According to r²SCAN, NbVC2 (R-3m) has a reflectance (450 nm) of 47 %, a reflectance (550 nm) of 46 %, a reflectance (633 nm) of 44 % and a reflectance (650 nm) of 45 %.
At the r²SCAN level, Sn3Mg5Ba2 (Ibam, #72) shows a states at the Fermi level of 0.25 per eV per atom.